Simulation summary

harmonic transition-state theory on optB88-vdW//rev-vdW-DF2 predicts that the reaction MoO2Br2* + SiCl3* → MoO2Br* + SiBrCl3* on Si-terminated Mo5Si3(110) (remark: the same calculation in rev-vdW-DF2 missed its lab check on barriers; only an estimate, as no saddle converged) has a log10 of the forward rate coefficient in s⁻¹ per surface site at 200 °C, for unit coverages of the reactants of -0.7, a log10 of the forward rate coefficient in s⁻¹ per surface site at 300 °C, for unit coverages of the reactants of 1.8, a log10 of the forward rate coefficient in s⁻¹ per surface site at 400 °C, for unit coverages of the reactants of 3.6 and a log₁₀(k_−1/s⁻¹), reverse step, per site with θ = 1 for each reacting adsorbate, T = 300 °C of 9.0.
PBEsol on HSE06 geometries gives Cr replacing Al (Cr_Al) in corundum (Al2O3) (charge +1, spin 1, about C1 symmetry, nucleus: Al with 6 O at 1.85 to 1.96 Å, 3.27 Å from the atom with the most spin) a ²⁷Al quadrupolar coupling constant of -1.68 MHz and a net spin within the atom's Voronoi cell of 0.004 electrons.
ωB97M-V//ωB97X-D3(BJ) predicts that the vapor-phase conversion of HfF4 and SiCl3 into HfF3 and SiCl3F by an abstraction mechanism (remark: this method missed its lab check on activation energies; the saddle lies below the separated products; part of the path wasn't followed, so the barrier may be higher; strong spin-orbit coupling is left out) has a transition-state enthalpy at 298 K (relative to the separated reactants, doublet path) of 9.1 kJ/mol.
B3LYP-D4/C-PCM with 12 explicit outer waters predicts that aqueous [Zr(C8H4O4)(OH)2(H2O)3] (capped octahedral, singlet, ligand bound by 2 carboxyl O; ligand, in any protonation state: phthalate) has a mean Zr–O_carboxyl distance of 2.199 Å, an average Zr–OH bond length of 2.034 Å, a mean Zr–O(aqua) distance of 2.278 Å, a number of hydrogen bonds donated to outer-sphere water molecules of 6 and a number of hydrogen bonds accepted from outer-sphere water molecules of 7.
PBEsol on HSE06 geometries predicts that the Zn–Ni complex (Zn_Si–Ni_i) in diamond cubic Si (Fd-3m, No. 227) (charge -1, spin 1/2, about Cs symmetry, nucleus: Si with 4 Si at 2.33 to 2.36 Å, 4.52 Å from the atom with the most spin, mean of 2 alike) has a net spin within the atom's Voronoi cell of 0.022 electrons.
r2SCAN ΔSCF predicts that the nearest metal to an H on metal at an O vacancy holding one H (charge +1) in amorphous In-Ga-Zn-O (In:Ga:Zn = 1:3:2) (remark: not checked against measurements; a learned potential made the glass; without the cell's charged background, about 0.2 eV higher per unit of positive charge) has a ΔE_B(Zn 2p) relative to the Zn average in the defect-free film (mean of 4 sites where the atom is Zn) of 0.36 eV, a minimum Zn 2p core-level binding-energy shift over 4 Zn sites (relative to the Zn mean in the defect-free film) of 0.19 eV and a Zn 2p binding energy minus its mean over Zn atoms in the defect-free film, highest of 4 sites where the atom in question is Zn of 0.58 eV.
r2SCAN+rVV10 gives InMe3 adsorbed on bare WC(0001), ending in W (coverage 1.14 per nm², reacted: split into InCH3 (on W) and 2 × CH3 (on W), 2 In-C bonds opened) (remark: this method missed its lab check) an adsorption energy with surface reaction, referenced to the gas-phase molecule (exothermic negative) of -5.01 eV.
HSE predicts that a Si vacancy near the interface of nitrided SiO2 on Si(110) (depth 2.7 Å in Si (interface 1), site coordinated by 4 Si) (remark: one site in one model; one charge is only metastable; a nearby site is lower; a lower state of another sort isn't counted; the defect moves or rebonds away from this site; includes a wider rearrangement of the stack; its rebonding leaves an atom further out short of a bond; this method missed its lab check; includes rebonding) has a mass-weighted structural difference between the equilibrium geometries in charge states 0 and -2 of 12.4 amu^½ Å.
r2SCAN-D4/SMD//B3LYP-D4 predicts that B-O bond cleavage in BF2-OSi(OH)3 (a borosilicate glass cluster model) by F⁻ in aqueous solution (explicit solvation by 3 further H2O, 1 mol dm⁻³ etchant, by an associative mechanism) (remark: this method missed its lab check; the change with temperature is unreliable; the vibrations don't confirm a saddle) has a log10 of the Eyring rate constant per bond (s⁻¹) at 80 °C and 1 M etchant of -0.5.
LAK + Landauer transport gives P substituting for Si at the Σ3 (112)[1-10] symmetric tilt grain boundary of fluorite CoSi2 (solute concentration per unit boundary area: 0.96 nm⁻²) (remark: the same calculation in r2SCAN missed its lab check on pure metals' clean boundaries; the solute hardly binds there; the solute's site lies off the boundary plane; may not be converged) a segregation-induced change in GB specific resistance of 0.030 fΩ m², an area-normalized resistance of 1.83 fΩ m², a mean probability of electron backscattering at the interface of 59.6 % and a G/A (Landauer) of 0.3252 ×10¹⁵ S/m².
ωB97M-V//r2SCAN+rVV10 predicts that SiH2Cl2 adsorbed on GaAs(110) carrying a single OH on every top-layer Ga and a single H on every top-layer As (coverage 0.74 per nm², reacted: split into SiOH3Cl (with OH from the surface, unbound) and Cl (on Ga), 1 Si-Cl bond opened) (remark: not checked against measurements; the surface is metastable, as it has a lower form; other products may be lower) has an adsorption energy with surface reaction, referenced to the gas-phase molecule (exothermic negative) of -1.72 eV.
r2SCAN+rVV10//rev-vdW-DF2 gives CH3C(CH2)CH2* → CH3C(CH)CH2* + H* on Al/Cu-terminated θ-CuAl2(101) (remark: not checked against measurements; the surface itself rearranges) a ΔE_r (each adsorbed species calculated separately) of 0.12 eV.
r²SCAN gives a suspended (0001)-oriented film, 1.08 nm in thickness, of Os (P63/mmc, No. 194) (thickness: 5 atomic layers, adsorbate: F (ordered, top side only), coverage: 7.7 atoms/nm²) a F height above the topmost atom of the film of 1.93 Å and a shortest F(ads)–Os interatomic distance of 1.93 Å.
harmonic transition-state theory on rev-vdW-DF2 predicts that the reaction NiCp(NO)* → Ni(Cp)* + NO* on Ni/Si-terminated NiSi(111) precovered with 2.6 N(CH3)2 per nm² (surface cell area 1.16 nm²) (remark: this method missed its lab check on clean surfaces' barriers; the layer rearranges into a higher form than its reference, and a lower one may exist; an adsorbed state may be short-lived; may be too fast, as any rise to the separated fragments isn't counted) has a log10 of the forward rate constant in s⁻¹ at 200 °C of 5.8, a log10 of the forward rate constant in s⁻¹ at 300 °C of 7.1 and a log10 of the forward rate constant in s⁻¹ at 400 °C of 8.0.
LAK with a full core hole on r2SCAN geometries predicts that an O atom (neighbours Ga at 1.95 Å (which has 4 O), Ga at 2.00 Å (4 O), In at 2.07 Å (4 O), Zn at 2.11 Å (5 O); 2.44 Å from the defect) at an O vacancy (charge +2; the missing O was bonded to 2 In, 1 Ga and 1 Zn; nearest metals Zn at 2.0 Å, In at 2.4 Å, Ga at 2.6 Å, In at 2.8 Å and Zn at 3.2 Å) in InGaZnO4 quenched into the amorphous state at 3 K ps⁻¹ (broadening of 1 eV, energy axis shifted so the ZnO peak matches experiment) (remark: not checked against measurements; a learned potential made the glass) has an O K-edge XAS peak cross-section (1st of 2 peaks) of 1.04 Mb and a X-ray absorption cross-section σ at the 2nd of 2 O K-edge peaks of 0.52 Mb.
r2SCAN ΔSCF on r2SCAN+rVV10 geometries gives an O atom (bonded to O, and to N of the surface) of intact adsorbed O2 on bare GaN (10-10) substrate (θ = 1.01 nm⁻²) (remark: not checked against measurements) an initial-state O 1s chemical shift referenced to O bonded to 2 H atoms in the free H2O molecule of 1.95 eV.
RPBE//r2SCAN+rVV10 predicts that the ligand transfer F* + TiCl4 → Cl* + TiFCl3, which hands Cl to a top Ga atom (originally bonded to 3 F and 2 O; already with 2 Cl in place of as many F) on fluorinated β-Ga2O3(010) with 11.6 F/nm² (1.37 nm² surface cell) (remark: not checked against measurements; the ligand ends on another atom; the surface is metastable, as it has a lower form) has an energy of the separated products relative to the separated reactants of -0.45 eV.
HSE06 ΔSCF on r2SCAN geometries gives an O atom (neighbours Ga at 1.96 Å (which has 5 O), Zn at 2.08 Å (5 O), In at 2.15 Å (6 O), In at 2.18 Å (5 O)) in amorphous In-Ga-Zn-O (In:Ga:Zn = 1:1:2) (defect-free, melt-quenched sample 7) (remark: not checked against measurements; a learned potential made the glass) a ΔE_B(O 1s) with respect to the pristine-film O average of -0.35 eV.
PBEsol + Kubo-Greenwood predicts that a random distribution of Sb on the Ru sublattice of Ru (P63/mmc, No. 194) (mean over directions with stationary atoms, 3.1 defects for every 100 sites of the host lattice) has a residual electrical resistivity of 26.9 μΩ cm and a residual resistivity per unit defect concentration of 8.6 μΩ cm per % of sites.
r2SCAN+rVV10 predicts that F2 adsorbate on a clean wurtzite ZnO(10-10) slab (coverage 0.75 per nm², reacted: split into 2 × F (on Zn), 1 F-F bond opened) (remark: not checked against measurements; the gap nearly closes, so it's sensitive to the cell and method) has an adsorption energy with surface reaction, referenced to the gas-phase molecule (exothermic negative) of -3.85 eV.
optB88-vdW//rev-vdW-DF2 gives the reaction Hf(NH)Br4* + H* → Hf(NH)Br3* + HBr* on Hf/N-terminated HfN(100) (remark: the same calculation in rev-vdW-DF2 missed its lab check; a much lower path may exist; the path's real top is probably higher; only an estimate, as no saddle converged; a reactant or product has no intact minimum) an E_act vs. separately adsorbed reactants of 2.43 eV.
G0W0@ωB97X-D3(BJ)//ωB97X-D3(BJ) predicts that gaseous As(OEt)2 (name: diethoxoarsenic) (remark: not checked against measurements) has an electron binding energy of occupied level 19, numbered downward from the highest with degenerate levels taken together of 19.1 eV, an electron binding energy of occupied level 20, numbered downward from the highest with degenerate levels taken together of 20.5 eV, an electron binding energy of occupied level 21, numbered downward from the highest with degenerate levels taken together of 20.8 eV, an electron binding energy of occupied level 22, numbered downward from the highest with degenerate levels taken together of 24.2 eV, an electron binding energy of occupied level 23, numbered downward from the highest with degenerate levels taken together of 30.4 eV and an electron binding energy of occupied level 24, numbered downward from the highest with degenerate levels taken together of 31.2 eV.
r2SCAN+rVV10 predicts that the reaction N-H* + Ga(NMe2)3 → N-Ga(NMe2)2* + HNMe2 (first ligand exchange) on β-Si3N4(0001) surface with 6.0 NH2/nm² and 6.0 NH/nm² (1.50 nm² supercell) has a post-reaction HOMO level of the slab relative to E_vac (any gaseous by-product removed) of -4.29 eV, a slab LUMO energy relative to vacuum after the reaction step (any gaseous product removed) of -0.72 eV and a difference in surface-normal dipole per cell, reacted surface without any gaseous product minus the step's starting surface (positive towards the vacuum) of -0.03 e Å.
r²SCAN predicts that an O vacancy with added 2 H near the interface of amorphous SiO2 on β-Ga2O3(-201) (1.0 Å into the β-Ga2O3 from interface 1) (remark: one site in one model; the passivant doesn't stay bonded at the defect; its depth differs with its charge; not checked against measurements) has a passivation reaction energy (negative if exothermic) exchanging atoms with H2 molecules (Fermi level at mid-gap of β-Ga2O3) of -2.47 eV.